Simulation summary

[PET-OMAD-S (machine-learned potential)] Ag3CuSe2 (R32): heat of formation = -0.02 eV/atom
[DFT-PBEsol] Rb2K2CdBi2 (R-3m): heat of formation = -0.34 eV/atom
[DFT-r2SCAN] YLu2Au3 (P4/mmm): heat of formation = -0.94 eV/atom
[MACE-MPA-0 (machine-learned potential)] hexagonal PbGeTeO6 (P-6c2, no. 188): heat of formation = -1.50 eV/atom
[r2SCAN+rVV10] tetragonal AgNi3Al4 (P4/mmm, no. 123): heat of formation = -0.47 eV/atom
[DFT (LDA)] tetragonal Cr2N (P42/mnm, no. 136) (remark: doubtful: it includes the strain energy of another functional's geometry): heat of formation = -0.62 eV/atom; vs expt.: Cr2N (P-31m): formation enthalpy -31 kcal/mol
[DFT-r2SCAN] Mg2Cd3AuCu2 (C222): heat of formation = -0.10 eV/atom
[PET-OMat-S (machine-learned potential)] trigonal Hf3ZrS5Te3 (P3m1, no. 156) (remark: doubtful: it includes the strain energy of another functional's geometry): heat of formation = -1.29 eV/atom
[DFT-r2SCAN] trigonal AlB2N2P (P3m1, no. 156): heat of formation = -0.73 eV/atom
[DFT-r2SCAN] monoclinic Hg4Sn4S2Te5Se (P2/m, no. 10): heat of formation = -0.15 eV/atom
[DFT-PBEsol] rhombohedral SrCa3MgIn3 (R3m, no. 160), R3m-ordered, unlike-pair fraction 25%: heat of formation = -0.40 eV/atom
[PET-OMat-S (machine-learned potential)] rhombohedral MgZn6Se5Te2 (R3m, no. 160): heat of formation = -0.67 eV/atom